Computed values

* gaseous Ni(C12H28NP2Se2)2 (C12H28NP2Se2 has SMILES CC(C)P(=[Se])(N=P([Se-])(C(C)C)C(C)C)C(C)C), from the crystal with space group P-1, 2 formula units per primitive cell: r²SCAN on an unrelaxed geometry taken from a crystal energy of the S = 0 state relative to the S = 1 state 100 kJ/mol